Calculated properties

Formula; Space group; System; Method; Remark; Result
In4V; Im-3m; -; MACE-MPA-0 (machine-learned potential); -; "Poisson's ratio (Hill average) 0.256; longitudinal speed of sound in a polycrystal 3.750 km/s; transverse speed of sound in a polycrystal 2.147 km/s; elastic Debye temperature 242.7 K"
chalcopyrite AgGaS2; I-42d; (110) surface, 8.0 Å film; r2SCAN; -; ionization potential 6.2 eV
USb; Pm-3m; (110) surface, 10.4 Å film; MACE-MPA-0 (machine-learned potential); -; surface energy 0.7 J/m²
RhPdZnGa; F-43m; (110) surface, 4.2 Å film; r2SCAN; -; surface energy 1.4 J/m²
Fe3NiPd4; I4/mmm; -; HSE06; -; "density of states within about 0.4 eV of the Fermi level 0.341 states/eV per atom; spin polarisation near the Fermi level -43.40 %; largest spin moment on one atom 3.649 μB"
Ga2In4SSe5; P3m1; neutral sulfur antisite on the selenium site (site 2 of 5), 36-atom supercell; MS1; -; "theoretical widest gap near the Fermi level 0.829 eV; theoretical gap between filled and empty levels 0.829 eV"
MnPt3O8; -; sheet; EV93; -; electron affinity 5.3 eV
PtZr5; Cmmm; -; PBEsol; -; formation energy -0.3 eV per atom
Sc2ZnZr; P4/mmm; neutral scandium antisite on the zirconium site, supercell size: 32 atoms, reference: pure elements; r2SCAN+SOC; doubtful: it includes the strain energy of another functional's geometry; formation energy 0.1 eV
Rb2Te2Zn; Ibam; phosphorus at the tellurium position, substitution level 1/12; PBEsol+D3; -; "net spin moment of the cell 1 μB; largest spin moment on one atom 0.694 μB"
TiIrO4; I41md; (110) surface, 9.3 Å film; r2SCAN+rVV10; -; ionization potential 6.8 eV
BaAg2SiSe2Te2; C2; (100) surface, 7.3 Å film; TASK; -; ionization potential 5.5 eV
BaCd2Pd2Sr2; C2/c; -; PET-OMat-S (machine-learned potential); -; "transverse speed of sound in a polycrystal 1.507 km/s; elastic Debye temperature 159.7 K"
Pb2SSe2Sn2Te; Amm2; -; r2SCAN+rVV10; -; mean electron effective mass 0.25 electron masses
OSc6Sn2; Fm-3m; (111) slab, t_film = 10.2 Å; HSE06; doubtful: it includes the strain energy of another functional's geometry; surface energy 1.1 J/m²
Ag3CaGa3; P2_1/m; (010) slab, t_film = 4.4 Å; r2SCAN; -; density of states within about 0.2 eV of the Fermi level 0.472 states/eV per atom
Cr3C2 (chrome carbide); R-3c; (0001) slab, t_film = 9.1 Å; SG4; -; work function 5.6 eV
HP2-silicon disulfide; -; lithium at the silicon position (site 2 of 3), substitution level 1/12; HISS; -; "theoretical gap between filled and empty levels 2.071 eV; net spin moment of the cell 1 μB; largest spin moment on one atom 0.326 μB"
CoIr2Ru2; Immm; -; PBEsol; -; volume 13 Å³ per atom
InScZr4; C2/m; hafnium at the scandium position, substitution level 1/6; SevenNet-l3i5 (machine-learned potential); -; substitution energy 0.2 eV
PtS6Se2Sn3; P3m1; -; r2SCAN+D3(BJ); -; "lattice constant a 3.669 Å; lattice constant c 23.51 Å"
MgMnO6Te; P312; -; LDA; not the ground state; largest spin moment on one atom 2.582 μB
AuPt3; Pmmm; (110) slab, t_film = 6.9 Å; EAM (force field); -; surface energy 1.1 J/m²
AgBaSbSr; F-43m; -; HSE06; -; theoretical band gap 0.4 eV
Sr3SiO5; P4/ncc; Re substituting for Sr (6-fold site), 1 in 12; PBEsol; -; net spin moment of the cell 5 μB
AuPd8Sn2; C2/m; -; HSE06; -; density of states within about 0.4 eV of the Fermi level 0.295 states/eV per atom
AuPt2; -; film, in (0001) orientation,, roughly 14 Å in thickness, a {111} face of the cubic parent, outermost platinum substituted with iridium; r2SCAN+SOC; -; density of states within about 0.2 eV of the Fermi level 1.409 states/eV per atom
β-hafnium molybdate; -; tantalum at the hafnium position, substitution level 1/4; r2SCAN; -; "theoretical widest gap near the Fermi level 2.913 eV; theoretical gap between filled and empty levels 0.000 eV"
AgLa2Mg4Pt; Amm2; (010) slab, t_film = 4.4 Å; r2SCAN; -; work function 3.1 eV
S2SeTeW2; Cm; ultrathin sheet, 2L; LDA; -; hole mass (harmonic mean over directions) 2.163 m_e
Cs3CoCl5; I4/mcm; Se substituting for Cl (next to 1 Co), 1 in 20; WC; -; "net spin moment of the cell 13 μB; largest spin moment on one atom 2.537 μB"
C2NbTa; I4_1/amd; (001) slab, t_film = 11.1 Å; vdW-DF; doubtful: it includes the strain energy of another functional's geometry; surface energy 1.5 J/m²